Formula; Symmetry; Case; Method; Remark; Result
AgZn3Ba2; R-3m, no. 166; -; DFT-PBEsol; without LO-TO splitting; highest phonon wavenumber at q = 0 (without LO–TO splitting) 115 cm⁻¹
Li2Sr; P6/mmm, no. 191; -; SevenNet-0 (machine-learned potential); -; lowest q = 0 optical phonon frequency ν_opt (minus sign if imaginary) 138.0 cm⁻¹
Bi2Ru2ZrHf; P-4m2, no. 115; same cell size and shape as HfZrRu2Sb2; DFT-r2SCAN; -; density of states N(E) averaged over approximately E_F ± 0.2 eV 1.165 states/eV per atom
Cd8PdNi3; Pm-3m, no. 221; -; MS-PBEl; -; volume 20 Å3/atom
ZnCdPbMgTe4; P2/m, no. 10; -; MACE-MPA-0 (machine-learned potential); without LO-TO splitting; highest phonon wavenumber at q = 0 (without LO–TO splitting) 232 cm⁻¹
PdNi3Si4; Amm2; -; DFT-r2SCAN; -; bulk resistivity at room temperature 13 micro-ohm cm
BiSrCsBr6; P312, no. 149; -; CAM-B3LYP; -; calculated band gap 7.1 eV
SnCd2GeP4; I-4, no. 82; (100) plane strained biaxially by +2.4%; DFT-HSE06; -; "calculated smallest direct gap 1.204 eV; total energy per atom referenced to zero strain 8.268 meV atom⁻¹; avg. in-plane stress (+ = tension) 2.254 GPa"
Ba2STe; R-3m, no. 166; -; DFT-PBEsol; -; "lowest q = 0 optical phonon frequency ν_opt (minus sign if imaginary) 71.71 cm⁻¹; isotropic average of the lattice thermal conductivity tensor at 300 K 2.886 W/mK; phonon thermal conductivity κ_ph in the plane normal to c at 300 K 2.660 W/mK; lattice thermal conductivity κ_L along c at 300 K 3.340 W/mK; isotopically pure lattice thermal conductivity κ_pure at 300 K, averaged over x, y and z 2.913 W/mK"
Sn3SSe2; C2/m, no. 12; -; DFT (LDA); -; calculated band gap 0.0 eV
Ta2TiCo9; P-3m1; +1.5% biaxial strain in the (0001) plane; mBEEF; -; density of states N(E) averaged over approximately E_F ± 0.4 eV 0.749 states/eV per atom
Ta2ZnC; R-3m; -; DFT-PBEsol; -; ΔE_f -0.4 eV/atom
Zr2CaSeO8; Cmmm, no. 65; same cell size and shape as CaZr2TeO8; HISS; -; lowest q = 0 optical phonon frequency ν_opt (minus sign if imaginary) 94.53 cm⁻¹
C15 Co2Nb; Fd-3m, no. 227; under uniaxial strain of +3% in the [111] direction, other dimensions fixed; r²SCAN+SOC; -; "density of states N(E) averaged over approximately E_F ± 0.2 eV 1.538 states/eV per atom; total energy per atom referenced to zero strain 14.32 meV atom⁻¹; uniaxial stress (+ tensile, − compressive) 11.69 GPa"
MgLiKS2; I-4m2, no. 119; -; DFT-r2SCAN; -; directionally averaged hole effective mass (harmonic mean) 1.183 m_0
In2Zr2N; R-3m, no. 166; -; DFT-r2SCAN; -; ΔE_f -1.0 eV/atom
CdMgTe2; P-4m2, no. 115; under biaxial strain of +3% in the (001) plane, other dimensions fixed; DFT-r2SCAN; -; "mean distance to the closest neighbouring atom 2.865 Å; min. Cd–1NN distance 2.897 Å; distance from Cd to its farthest first-shell neighbor 2.897 Å"
Al4P3As; R-3m, no. 166; -; DFT (LDA); -; ΔE_f -0.4 eV/atom
ZnFeMn2; P4/mmm, no. 123; -; DFT (LDA); -; total magnetic moment per atom 1.4 Bohr magnetons per atom
Ga2Li2Se3Te; C2, no. 5; (010) plane strained biaxially by -1%; PET-OMat-S (machine-learned potential); -; "total energy per atom referenced to zero strain 0.812 meV atom⁻¹; avg. in-plane stress (+ = tension) -0.525 GPa"
AlB2P2As; I-4m2, no. 119; -; TASK; -; directionally averaged hole effective mass (harmonic mean) 0.274 m_0
NiPtLa; Imma, no. 74; -; PBEsol+DMFT; -; calculated band gap 0.0 eV
ZnCd3S3Te; P3m1, no. 156; (0001) plane strained biaxially by -3%; DFT-PBEsol; -; volume 24 Å3/atom
ZnCuAgSiTe3Se; P1, no. 1; -; DFT-r2SCAN; doubtful; electron effective mass 0.12 m_0
Rh4Mg3CaN4; I-42m, no. 121; -; DFT-r2SCAN; -; volume 14 Å3/atom
PdTa2; I4/mcm, no. 140; -; PET-OMat-S (machine-learned potential); -; "Voigt–Reuss–Hill shear modulus 68.04 GPa; aggregate Young's modulus Y (VRH) 183.7 GPa; second-order elastic constant C11 301.4 GPa; second-order elastic constant C12 176.9 GPa; second-order elastic constant C13 126.0 GPa; second-order elastic constant C33 371.6 GPa"
NbIrSi; F-43m; -; DFT-PBEsol; doubtful; "average high-frequency dielectric constant 21.10; directionally averaged long-wavelength refractive index 4.593"
Cd5SeTe4; Imm2, no. 44; -; DFT-PBEsol; -; "v_t (polycrystal) 1.571 km s⁻¹; Debye temperature from elastic constants 164.1 K"
SiSn; P63mc, no. 186; (0001) plane strained biaxially by -1.5%; DFT (LDA); -; "total energy per atom referenced to zero strain 6.030 meV atom⁻¹; avg. in-plane stress (+ = tension) -2.541 GPa"
Zr2HfGeO8; Cmm2, no. 35; same cell size and shape as HfTi2GeO8; HSE06+BSE; -; "exciton binding energy (lowest direct state) 0.483 eV; n(589 nm) with excitonic effects 2.104"
Al3In2P5; I-4m2, no. 119; at a pressure of 2 GPa; PBE0; -; calculated smallest direct gap 2.773 eV
AuK2H5; I4mm, no. 107; -; DFT-PBEsol; -; volume 17 Å3/atom